DFT results

1. substitutional Pt on the Ni site at the NiGe(101)/Ge(111) interface, 1.79×10¹⁴ per cm²: r²SCAN (remark: an idealized interface; this method failed its lab check) electron injection barrier at the contact 0.22 eV, Schottky barrier height for holes 0.14 eV